When substitutional Nb on the U site (NbU) in hexagonal uranium diboride (P6/mmm, hexagonal) (1 out of 12) is calculated with HISS, the electronic density of states near the Fermi level (within about 0.4 eV) is 0.392 states/eV per atom.
We ran r²SCAN+rVV10 on substitutional Cu on the Ni site (CuNi) in tetragonal Ni2HfSi2 (I4/mmm, tetragonal) (10% Cu substitution) and found that its electronic density of states near the Fermi level (within about 0.4 eV) is 0.472 states/eV per atom.